First-principles data

| Compound | Space group | Theory | Volume per atom [Å³/atom] |
|---|---|---|---|
| CaN6 | Fddd | r2SCAN | 13 |